| Compound | Symmetry | Method | Spin magnetic moment μ_S on the tungsten atom [Bohr magnetons] |
|---|---|---|---|
| monoclinic WO2 | P21/c | vdW-DF3-opt2 | 0.00 |
| tungsten(IV) chloride | C2/m | LAK | 0.60 |